Crystal, Space group, Functional, Result, measured
chalcopyrite AgGaTe2, -, GW (G₀W₀@r²SCAN), computed direct band gap 1.41 eV; spectral weight of the quasiparticle peak at the VBM 0.76; quasiparticle renormalization factor Z at the CBM 0.78; computed fundamental gap including spin–orbit effects 1.24 eV; computed Eg^dir (with SOC) 1.24 eV, "band gap = 1.32 eV (chalcopyrite, 300 K), band gap = 1.35 eV (chalcopyrite)"
Ba4Bi2O, No. 11, r²SCAN+rVV10, ratio of bulk modulus to shear modulus 1.58; longitudinal sound velocity 2.64 km/s; transverse sound velocity 1.55 km/s; mean acoustic wave velocity 1.71 km/s; Debye temperature θD 151 K; minimum lattice thermal conductivity κ_min 0.28 W m-1 K-1, -
Al4RhY, No. 63, r²SCAN, computed band gap 0.0 eV, -
Ni13Pt3, No. 38, r²SCAN, net magnetic moment μ 0.7 μB/atom, -
MgO6Ra2Ru, No. 225, r²SCAN, wavelength of the reflectance dip 490 nm; dip reflectance 23 %, -
CuO8ScW2, No. 15, r²SCAN shifted to the HSE06 gap, RI (long-wavelength limit) 2.58; electronic contribution to the dielectric constant 6.67; index of refraction n for 589 nm light 3.34; optical anisotropy Δn in the long-wavelength limit 0.313; 589 nm birefringence 0.737; absorption threshold for vertical transitions at α = 1 μm⁻¹ 2.06 eV, -
Fe3Hf2Ti, No. 123, r²SCAN, avg. Bader charge (Hf) 1.29 e; avg. Bader charge (Ti) 1.29 e; avg. Bader charge (Fe) -1.29 e, -
C15H11NOS2, No. 2, r²SCAN+rVV10, closest C–H contact distance 1.08 Å; closest C–O contact distance 1.22 Å; closest C–N contact distance 1.30 Å; NN C–C separation 1.38 Å; closest C–S contact distance 1.72 Å, -
CaGa2O12Se4, No. 2, r²SCAN, O 2p orbital occupancy per atom 4.9; barycentre of the filled part of the O 2p band referenced to the valence band edge Ev -2.70 eV, -
CoCuIrSi, No. 216, r²SCAN, largest magnetic moment from the spin density integrated over an atomic sphere 1.32 Bohr magnetons, -
AgCu2S4Ti, No. 121, r²SCAN, ωp 1.57 eV; root-mean-square Fermi velocity 1.62 ×10⁵ m/s; interconnect figure of merit ρλ 35.0 ×10⁻¹⁶ Ω m²; lowest plasma frequency ωp 1.57 eV; maximum plasma frequency 1.59 eV; best-axis ρλ 30.3 ×10⁻¹⁶ Ω m², -
ordered Ba0.5Sr0.5O2, No. 12, r²SCAN shifted to the HSE06 gap, index of refraction for b-polarized light (589 nm) 1.76; n(589 nm) nearly ⊥ ab 1.76; 589 nm refractive index along an indicatrix axis inclined at 9° to a 1.91, -
Tl4H4Te2O10·10H2O, P-1, r²SCAN+rVV10, Tl 6s orbital occupancy per atom 1.9; barycentre of the filled part of the Tl 6s band referenced to the valence band edge Ev -2.29 eV; Tl 6p orbital occupancy per atom 0.5; barycentre of the filled part of the Tl 6p band referenced to the valence band edge Ev -2.60 eV; H 1s orbital occupancy per atom 0.4; barycentre of the filled part of the H 1s band referenced to the valence band edge Ev -6.60 eV, -
BiInNbO6, P42nm, r²SCAN, In 5p orbital occupancy per atom 0.7; occupied In 5p band centre relative to EF -4.31 eV; Nb 4d orbital occupancy per atom 2.5; occupied Nb 4d band centre relative to EF -4.41 eV; O 2p orbital occupancy per atom 4.9; occupied O 2p band centre relative to EF -3.17 eV, -
CuGaHfSe3, No. 63, r²SCAN, average volume of gallium atoms by Bader partitioning 21.4 Å^3; average volume of copper atoms by Bader partitioning 13.2 Å^3; average volume of hafnium atoms by Bader partitioning 13.3 Å^3; average volume of selenium atoms by Bader partitioning 27.9 Å^3, -
Ru4TaZr5, No. 123, r²SCAN, ρ × λ (worst axis) 30.2 ×10⁻¹⁶ Ω m², -